Within r²SCAN, Mn$_{3}$W$_{3}$B$_{4}$ (space group Amm2, no. 38) is found to have a shortest B–B distance of 1.80 Å, a shortest Mn–B distance of 2.23 Å and a shortest W–B distance of 2.32 Å.